Simulation summary

compound, space group, case, method, result
zincblende InN, -, +4.5% shear strain between [110] and [001], GFN1-xTB (tight binding), strain energy per atom 3.784 meV atom⁻¹; tangential stress 1.609 GPa
YGaO3, "P4mm, no. 99", on the lattice of BiGaO3, DFT (LDA), effective mass of electrons 0.31 m₀